* ordered ZnSe0.8S0.2 (space group R3m, No. 160): HSE06 magnetization M 0.0 μB per atom
* Ag2S (space group Cmcm, No. 63): HSEsol magnetization M 0.0 μB per atom
* Ba2CaCuV2F14 (space group C2/c): r²SCAN+U (remark: the magnetic order is undecided) magnetization M 0.1 μB per atom
* ZrHfSb (space group P4/nmm, No. 129): r2SCAN magnetization M 0.0 μB per atom
* Na2SiS3 (space group Cmc21, No. 36): r²SCAN+rVV10 magnetization M 0.0 μB per atom
* FeIr2 (space group Cmmm): r2SCAN magnetization M 0.0 μB per atom
* tetragonal TlInSe2 (space group I4/mcm): r²SCAN+rVV10 magnetization M 0.0 μB per atom
* V3AgO8 (space group P21/m, No. 11): r²SCAN+D4 magnetization M 0.0 μB per atom
* CsCl-type LaCd (space group Pm-3m): r2SCAN magnetization M 0.2 μB per atom
* zinc-blende BeS: r²SCAN+rVV10 magnetization M 0.0 μB per atom
* VSe (space group P63/mmc, No. 194): r2SCAN magnetization M 0.0 μB per atom
* Sr6ScAl(BO3)6 (space group R-3): r²SCAN0 magnetization M 0.0 μB per atom
* NaLa(CO3)2 (space group Pmc21): HSE06 magnetization M 0.0 μB per atom
* MoMg3O6 (space group R-3, No. 148): r²SCAN+rVV10 magnetization M 0.0 μB per atom
* YSbSe3 (space group R3m, No. 160): r2SCAN magnetization M 0.0 μB per atom
* Mn3Co4Ge (space group I4/mmm): r2SCAN magnetization M 1.6 μB per atom
* ordered Ba1.5Ca0.5Si (space group P21/m, No. 11): optB86b-vdW magnetization M 0.0 μB per atom
* SbI3Br2Cl6 (space group P-1, No. 2): optB86b-vdW magnetization M 0.0 μB per atom
* SnCuAgTe3 (space group P21/m, No. 11): r²SCAN+rVV10 magnetization M 0.0 μB per atom
* CuBSeS (space group Cc, No. 9): r2SCAN magnetization M 0.0 μB per atom
* CuCdVO4 (space group Cmcm): r²SCAN+U magnetization M 0.0 μB per atom
* SnHfO4 (space group P-421m, No. 113): HSE06 magnetization M 0.0 μB per atom
* ScBa3Te5 (space group P63/mcm, No. 193): r²SCAN+rVV10 magnetization M 0.0 μB per atom
* lukkulaisvaaraite (Pd14Ag2Te9): PBEsol magnetization M 0.0 μB per atom
* RhMg3Y (space group P21/m, No. 11): r2SCAN magnetization M 0.0 μB per atom
* Ag2SiSe3 (space group Cmc21, No. 36): r2SCAN magnetization M 0.0 μB per atom
* Ga2Zn2Pr (space group I4/mmm, No. 139): r2SCAN (remark: 4f moments left out) magnetization M 0.0 μB per atom
* Bi2S3 (space group R-3m, No. 166): r²SCAN+D4 magnetization M 0.0 μB per atom
* Ti3Ru (space group Fm-3m): r2SCAN magnetization M 0.7 μB per atom
* RuNi2 (space group Immm, No. 71): OFR2 (remark: the magnetic order is undecided) magnetization M 0.3 μB per atom
* Pd6HfLa (space group P4/mmm, No. 123): r2SCAN magnetization M 0.0 μB per atom
* GaFeLa2O6 (space group P21/c, No. 14): r²SCAN+U magnetization M 0.0 μB per atom